When CoIr (P63/mmc) is calculated with DFT-r2SCAN, the energy by which the lowest altermagnetic ordering is favored over its best non-AM competitor is -68.9 meV per magnetic atom.
When Zr(HPO4)F2 (Pma2) is calculated with r2SCAN+rVV10, the magnetization M is 0.00 μB per atom.
When ZnSbCl7 (C2/c) is calculated with r2SCAN+rVV10, the density is 3.08 g/cm³, the E$_{compound}$ − E$_{competing}$ phases is 15 meV/atom and the cohesive energy is 2.58 eV atom⁻¹.
We ran DFT-r2SCAN on W$_3$O$_5$ (Cmcm) and found that its volume per atom is 11.7 Å³/atom.
We ran DFT-r2SCAN on ScCuSi (P-62m) and found that its volume per atom is 15.4 Å³/atom.
When CaNiMn$_4$N$_4$ (P2$_1$/m) is calculated with DFT-r2SCAN, the G is 51 GPa and the elastic modulus is 134 GPa.
We ran DFT-r2SCAN on Au2GeP2 (I41md) and found that its K$_0$ is 93 GPa.
We ran r2SCAN+U+rVV10 on Bi$_2$FeO$_5$ (Cmc2$_1$) and found that its density is 8.22 g/cm³ and its E$_{compound}$ − E$_{competing}$ phases is 124 meV/atom.
When AlOI (Pca2$_1$) is calculated with diffusion Monte Carlo on cohesion (with LDA's fixed nodes), the cohesive energy E$_{coh}$ from diffusion quantum Monte Carlo is 4.72 eV atom⁻¹.
We ran DFT-HSE06 on arsenolite (As4O6) (Fd-3m) and found that its calculated direct band gap is 5.46 eV. In the lab, As4O6 (Fd-3m) shows a band gap of 4.0 eV (senarmontite type).
When LuMnCoSi$_2$ (P4/nmm) is calculated with DFT-PBEsol, the K$_0$ is 158 GPa.
We ran r2SCAN+rVV10 on Al$_5$BiP$_4$ (I$\bar{4}$) and found that its volume per atom is 22.2 Å³/atom.
When Zr$_3$As$_4$ (P4/nmm) (spin polarization neglected) is calculated with r2SCAN+rVV10, the volume per atom is 20.2 Å³/atom.
We ran r2SCAN+rVV10 on (ClO$_2$F)(ClO$_3$F) (P2$_1$2$_1$2$_1$) and found that its calculated bandgap energy is 4.26 eV.
When Mg$_3$Si$_9$B$_{36}$C (R3m) is calculated with DFT-r2SCAN, the K$_0$ is 168 GPa.
We ran DFT-r2SCAN on LiScRhSb (F$\bar{4}$3m) and found that its density is 6.99 g/cm³, its E$_{compound}$ − E$_{competing}$ phases is 13 meV/atom and its cohesive energy is 4.34 eV atom⁻¹.